Computed values

PBEsol + Landauer transport gives Mn substituting for Al at the Σ3 (111)[1-10] symmetric tilt grain boundary in CsCl-type RuAl (3.24 solute atoms per nm²) (remark: the same calculation in r2SCAN missed its lab check on pure metals' clean boundaries; the solute hardly binds there; the solute's site lies off the boundary plane; what a magnetic solute adds depends strongly on the functional; may not be converged) a Δγ$_{GB}$ (specific resistance change from the clean GB) of 0.13 fΩ m², a Sharvin-corrected specific resistance of 1.63 fΩ m², an average electron reflection coefficient of 69.3 % and a G/A (Landauer) of 0.4247 ×10¹⁵ S/m².